DFT results

near-interface V_N–H defect in the Al₂O₃/GaN(0001) stack, 0.9 Å into the GaN from interface 2, the N face, (000-1), of GaN against Al2O3; HISS (remark: one site in one model; the passivant doesn't stay bonded at the defect; an unsure charge correction; the same calculation in HSE06 missed its lab check); transition level above valence band of GaN (+4/+2): 1.14 eV; transition level above valence band of GaN (+2/0): 3.03 eV
substitutional Se replacing the dangling-bond N of the Ga3 back-bonded site near a SiO₂–polar GaN interface, 1.0 Å into the GaN from interface 2, the N face, (000-1), of GaN against SiO2; r²SCAN (remark: one site in one model; one charge is only metastable; includes a wider rearrangement of the stack; its depth differs with its charge; the same calculation in HSE06 missed its lab check); transition level above valence band of GaN (+2/+1): -0.11 eV; transition level above valence band of GaN (+2/0): -0.14 eV
a Ga dangling bond (backed by three N) with Mg in place of the Ga near the interface of Si3N4 on the polar faces of GaN, 0.6 Å into the GaN from interface 1, the Ga face, (0001), of GaN against Si3N4; r²SCAN (remark: one site in one model; one charge is only metastable; the same calculation in HSE06 missed its lab check); transition level above valence band of GaN (0/-1): 2.76 eV
N-vacancy defect near the interface of pseudomorphically strained Al₀.₂₅Ga₀.₇₅N on GaN(0001), 1.6 Å into the Al0.25Ga0.75N from interface 2, the N face, (000-1), of GaN against Al0.25Ga0.75N; r²SCAN (remark: one site in one model; one charge is only metastable; the same calculation in HSE06 missed its lab check); transition level above valence band of GaN (+3/+2): -0.10 eV; transition level above valence band of GaN (+3/+1): -0.11 eV; transition level above valence band of GaN (+2/+1): -0.13 eV; transition level above valence band of GaN (+1/0): 2.47 eV; transition level above valence band of GaN (0/-1): 2.72 eV
near-interface O vacancy in HfO₂/GaN(0001), 0.8 Å into the amorphous HfO2 from interface 1, the Ga face, (0001), of GaN against HfO2; HSE (remark: one site in one model; a metastable level; includes a wider rearrangement of the stack; a lower structure may be missing; this method missed its lab check); transition level above valence band of GaN (+2/+1): 2.02 eV
H-decorated V_Ga near the Al₂SiO₅/GaN(0001) interface, 3.5 Å into the GaN from interface 1, the Ga face, (0001), of GaN against Al2SiO5; HISS (remark: one site in one model; a metastable level in HSE06; the same calculation in HSE06 missed its lab check); transition level above valence band of GaN (0/-1): 1.80 eV
a Ga vacancy near the interface of pseudomorphic Al0.5Ga0.5N on GaN(0001), 1.6 Å into the Al0.5Ga0.5N from interface 1, the Ga face, (0001), of GaN against Al0.5Ga0.5N, at a site bonded to 4 N; HSE (remark: one site in one model; a metastable level; the defect moves or rebonds away from this site; a broken-symmetry spin state; this method missed its lab check); transition level above valence band of GaN (+2/+1): 0.61 eV; transition level below conduction band of GaN (+2/+1): 2.60 eV; transition level above valence band of Al0.5Ga0.5N (+2/+1): 0.93 eV; transition level below conduction band of Al0.5Ga0.5N (+2/+1): 3.21 eV